Simulation summary

tetragonal SrTiO3, Re_Ti center, charge +2, spin 1/2, about C1 symmetry, nucleus: Ti with 6 O at 1.89 to 2.01 Å, 3.95 Å from the atom with the most spin / HSE06 (remark: hardly checked against measurements for such a metal; some of the distortion may be the host's own) / A_iso(⁴⁷Ti) 1.17 MHz / ⁴⁷Ti anisotropic hyperfine coupling b (A∥ = a + 2b) 0.18 MHz
rutile TiO2 (space group P42/mnm), Ag on Ti's site, charge 0, spin 1/2, about D2h symmetry, nucleus: Ti with 6 O at 1.92 to 2.02 Å, 2.97 Å from the atom with the most spin, mean of 2 alike / DD-PBE0 on HSE06 geometries (remark: hardly checked against measurements for such a metal; this charge is never the stable one) / A_iso(⁴⁷Ti) 0.79 MHz / ⁴⁷Ti anisotropic hyperfine coupling b (A∥ = a + 2b) 0.22 MHz
zircon-type HfSiO4, Ti_Hf–Al_Si complex, charge +2, spin 3/2, about C1 symmetry, nucleus: Ti with 7 O at 1.93 to 2.30 Å, part of the defect, 4.64 Å from the atom with the most spin / HSE06 (remark: transition-metal guests' couplings missed their lab check; much of the isotropic part may be the PAW potential's error; the orbital term is left out, and may be large) / A_iso(⁴⁷Ti) 1.53 MHz
zinc-blende GaP (space group F-43m), Ti on Ga's site, charge 0, spin 1/2, about D2 symmetry, nucleus: Ti with 4 P at 2.42 to 2.43 Å, part of the defect and with the most spin / r2SCAN on HSE06 geometries (remark: transition-metal guests' couplings missed their lab check; much of the isotropic part may be the PAW potential's error; the orbital term is left out, and may be large; in a test radical the isotropic part was over 25% off the all-electron value) / A_iso(⁴⁷Ti) 0.95 MHz
monoclinic ZrO2 (space group P2_1/c, no. 14), Ti_Zr–C_O complex, charge -1, spin 1/2, on the O site with 4 Zr at a mean 2.21 Å, about C1 symmetry, nucleus: Ti with 6 O at 1.91 to 2.42 Å and 1 C at 1.99 Å, part of the defect, 1.99 Å from the atom with the most spin / DD-PBE0 on HSE06 geometries (remark: transition-metal guests' couplings missed their lab check; this charge is never the stable one; much of the isotropic part may be the PAW potential's error; the orbital term is left out, and may be large) / A_iso(⁴⁷Ti) 1.78 MHz
wurtzite AlN, Ti_Al–C_N complex, charge -1, spin 1/2, about Cs symmetry, nucleus: Ti with 1 C at 1.93 Å and 3 N at 2.02 to 2.10 Å, part of the defect and with the most spin / PBEsol on HSE06 geometries (remark: transition-metal guests' couplings missed their lab check; much of the isotropic part may be the PAW potential's error; the orbital term is left out, and may be large) / A_iso(⁴⁷Ti) 27.5 MHz